When Bi2SeS2 (space group R-3m) is calculated with r2SCAN+D4, the min ω_opt(Γ) is 42 cm^-1, the highest Γ-point phonon frequency including LO–TO splitting is 259 cm^-1 and the average polar-mode frequency ⟨ω⟩ is 82 cm^-1.
When Zn2GeSe4 (space group I-4) is calculated with r2SCAN+rVV10, the Fröhlich polaron coupling constant αe of conduction-band electrons is 0.36, the Fröhlich polaron binding energy for electrons is 9.9 meV, the dimensionless Fröhlich parameter α (holes) is 0.66, the large hole polaron binding energy is 18.6 meV, the average LO phonon energy is 28 meV and the static relative permittivity εs entering the polaron model is 10.2.
When the Ir-Ga compound IrGa3 (space group Pnma) is calculated with PBE, the volume per atom is 16.7 Å^3/atom.
We ran r2SCAN+rVV10 on K5Ti3O6F5 (space group P21/m) and found that its ΔHf is -3.16 eV atom⁻¹.
We ran r2SCAN with spin-orbit coupling on Be3As2 (space group I-42d) and found that its r2SCAN valence-band split-off energy is 0.329 eV, its spin splitting at the top of the valence band with the r2SCAN meta-GGA is 2 meV, its Rashba parameter at the VBM (r2SCAN) is 0.19 eV Å, its fraction of the valence-band-edge spin texture along a single axis (r2SCAN) is 50 % and its r2SCAN overall share of valence-band-edge spins along a single axis is 50 %.
When SrRh2BP (space group I4mm) is calculated with phonons alone in r2SCAN, at 300 K, the r2SCAN electron mean free path at room temperature is 9.3 nm.
When potassium lanthanum telluride (K5LaTe8) (space group I-4) is calculated with r2SCAN+rVV10, the density is 3.92 g/cm3 and the atomization energy per atom is 3.11 eV atom⁻¹.
We ran PBEsol on Li2MgCd2Ga (space group Pmma) and found that its magnetic moment is 0.00 μ_B/atom.